DFT results

NiO₆RhY₂ (P2₁/c) by r2SCAN+U -> distance between the nearest rhodium and oxygen atoms 1.98 angstrom, distance between the nearest nickel and oxygen atoms 2.03 angstrom, distance between the nearest yttrium and oxygen atoms 2.24 angstrom
ZrNi15Si4 (P4/mmm) by r²SCAN -> reflectivity (450 nm) 55 %, reflectivity (550 nm) 64 %, reflectivity (633 nm) 67 %, reflectivity (650 nm) 67 %
RhCu11 (C2/m) by r²SCAN -> V/N 12 Å3/atom
AgScSe2 (R3m) by r2SCAN + SOC -> r²SCAN energy gap with spin-orbit interaction 1.05 eV
LaFe₄Cm₃O₁₂ (Pm) by r2SCAN+U -> mean Bader basin volume V_Bader of La 17.2 Å³, mean Bader basin volume V_Bader of Fe 7.3 Å³, average Bader volume of Cm 16.4 Å³, mean Bader basin volume V_Bader of O 11.9 Å³
In4GaBi (Immm) by r²SCAN -> mean Bader effective charge QB of In 0.13 e, mean Bader effective charge QB of Ga -0.18 e, mean Bader effective charge QB of Bi -0.34 e
Cu₃S₈V₄ (Cm) by HSE06 -> minimum electron effective mass m*e,min over all directions 1.9 mₑ, m*_DOS (electrons) 6.4 mₑ, 300 K effective density of conduction-band states NC 4e+20 cm^-3
BaS₃ (Aea2) by r2SCAN + SOC -> spin splitting of the valence band 0.00 meV, energy separation of the spin-split conduction bands 0.00 meV
Rb3MoO4 (Pmn21) by r2SCAN+U+rVV10 -> energy above hull (E_hull) 21 meV per atom, calculated density 4.11 g/cm^3
Co₃Pd (P6₃/mmc) by r²SCAN -> formation energy from the elements 0.0 eV/atom
C₁₀H₈Cl₂N₂O₂ (Cc) by HSE06 -> calculated VBM–CBM gap 4.4 eV
Mn₂Pt₉Rh (P4/mmm) by r²SCAN -> mean Bader effective charge QB of Mn 1.13 e, mean Bader effective charge QB of Rh 0.31 e, mean Bader effective charge QB of Pt -0.29 e
As₂K₄Ni (R-3m) by r2SCAN+rVV10 -> spacing between the uppermost valence band and the next one of like spin 0.14 eV
HgPSbSn₃ (P2₁/m) by r2SCAN+rVV10 -> spectral width of the hyperbolic regime 0.00 eV, mean imaginary dielectric constant ε₂ due to interband transitions at wavelengths of 800 to 2500 nm 49
Ba2Ge2Se5 (Pnma) by r2SCAN+rVV10 -> second-order elastic constant C11 57.0 GPa, second-order elastic constant C12 16.1 GPa, second-order elastic constant C13 15.7 GPa, second-order elastic constant C22 50.1 GPa, second-order elastic constant C23 26.2 GPa, second-order elastic constant C33 41.9 GPa
Ba₂S₃SeTi (Immm) by r2SCAN+rVV10 -> shear elastic modulus 30.1 GPa, E 77.5 GPa, negative ratio of transverse to axial strain 0.29, calculated density 4.49 g/cm^3, modulus of hydrostatic compression 61.0 GPa, universal elastic anisotropy index 0.27
F₆TiTlV (C2/c) by r2SCAN+U -> calculated lowest direct bandgap 1.56 eV, calculated SOC-corrected band gap 1.53 eV
Ga₃La₃O₁₂Sc₂ (Ia-3d) by r²SCAN -> second-order elastic constant C11 261 GPa, second-order elastic constant C12 97.3 GPa, second-order elastic constant C44 70.1 GPa
La6PtAs2 (P-62m) by r2SCAN+rVV10 -> formation energy from the elements -1.0 eV/atom
alpha-AlH₄Li by r2SCAN shifted to the HSE06 gap -> photon energy hν at the 1 per micron onset of direct absorption 6.33 eV, calculated onset–gap separation (E_onset − E_gap) 0.60 eV, photon energy hν at the 10 per micron onset of direct absorption 6.61 eV, α_direct at λ = 589 nm 0.00 per μm, maximum theoretical PV efficiency for a 0.5-micrometer-thick absorber (direct absorption only) 0.0 %
AgBr₆KTi (P-31c) by r2SCAN + SOC -> spin splitting of the valence band 0.00 meV, valence-band spin-splitting coefficient α 0.00 eV Å, energy separation of the spin-split conduction bands 0.00 meV, spin-splitting coefficient αCB 0.00 eV Å
ordered Ba₀.₅Ca₀.₅Au (Amm2) by r²SCAN -> reflectance dip wavelength 520 nm, reflectance at the dip 31 %
Ga₅Ge₃Sr₂ (P-4m2) by r²SCAN -> ε2^inter(0.5 eV) 48, ε2^inter(0.75 eV) 28, ε2^inter(1 eV) 34, ε2^inter(1.25 eV) 26, ε2^inter(1.5 eV) 24, ε2^inter(2 eV) 23
Y2ScZrBi4 (P2/m) by r2SCAN+rVV10 -> density of states at the Fermi energy 0.34 per eV per atom
C₃NTi₄ (R-3m) by r²SCAN -> L* 71, color coordinate a* -4, CIELAB b* -3, metric chroma C*ab 5
PdSeTe₂ (P-1) by r2SCAN+rVV10 -> mean Bader basin volume V_Bader of Pd 18.4 Å³, mean Bader basin volume V_Bader of Te 30.4 Å³, mean Bader basin volume V_Bader of Se 30.4 Å³
FeGe₃Sr (I4mm) by r²SCAN -> second-order elastic constant C11 119 GPa, second-order elastic constant C12 40.3 GPa, second-order elastic constant C13 44.4 GPa, second-order elastic constant C33 129 GPa, second-order elastic constant C44 36.8 GPa, second-order elastic constant C66 35.8 GPa
K2Pd3PtSe6 (R-3m) by r2SCAN+rVV10 -> main component Vzz of the EFG tensor at K -1.22 ×10²¹ V/m², EFG asymmetry (K) 0.00, absolute value of the nuclear quadrupole coupling constant of potassium 1.78 MHz, highest nuclear quadrupole resonance frequency of potassium 0.892 MHz, main component Vzz of the EFG tensor at Se -8.48 ×10²¹ V/m², EFG asymmetry (Se) 0.73
MgSc₂Zn₂ (P4/mbm) by r²SCAN -> ε2^inter(3 eV) 6.1, ε2^inter(5 eV) 10
SrCr(PO4)2 (C2/m) by r2SCAN+U -> m*_DOS (electrons) 1.9 mₑ, 300 K effective density of conduction-band states NC 6.6e+19 cm^-3, separation between the lowest conduction band and the next one of the same spin 2.96 eV, separation between Ec↑ and Ec↓ 2.31 eV, mh 4.2 mₑ, density of states effective mass of holes 5.2 mₑ
Ni(O2)2F2 (Pca21) by r2SCAN+rVV10 -> m*_DOS (electrons) 18 mₑ, 300 K effective density of conduction-band states NC 1.8e+21 cm^-3, separation between the lowest conduction band and the next one of the same spin 0.00 eV, mh 44 mₑ, density of states effective mass of holes 24 mₑ, Nv at room temperature 2.9e+21 cm^-3
Pd2MoO6 (P42/mnm) by r²SCAN -> energy above hull (E_hull) 95 meV per atom, cohesive energy per atom 4.54 eV/atom, calculated density 6.70 g/cm^3